{"formula": "Ba2 Hf3 O12 Pb2 Zr1", "sg": "#115", "xc": "MS1", "remark": "doubtful: it includes the strain energy of another functional's geometry", "formation energy referenced to the Fm-3m phases of BaPbHf2O6 and BaPbZr2O6 [meV per atom]": 0.070}